Calculated properties

When the gas-phase SiBr4···Al(C2H5)3 adduct formed prior to ligand exchange to SiBr3CH2CH3 and Al(C2H5)2Br (spin singlet) is calculated with PW6B95-D3(BJ)//ωB97X-D3(BJ) (remark: not checked against measurements), the ΔH_298 with respect to the isolated reactants is -32.0 kJ/mol.

We ran r2SCAN on an O atom (bonded to 3 In; 3.85 Å from the defect) at interstitial H (charge +1; as a hydroxyl; nearest metals Zn at 2.4 Å, Zn at 2.5 Å, In at 2.6 Å, Ga at 2.6 Å and Ga at 2.8 Å) in a-In–Ga–Zn–O with cation ratio In:Ga:Zn = 4:1:1 (remark: not checked against measurements; a learned potential made the glass; without the cell's charged background, about 0.2 eV higher per unit of positive charge; with the core hole its sign may differ) and found that its initial-state O 1s core-level binding energy shift relative to the O average in the defect-free film is -0.11 eV and its O 1s binding energy shift in the initial-state approximation, relative to the same atom without the defect is 0.03 eV.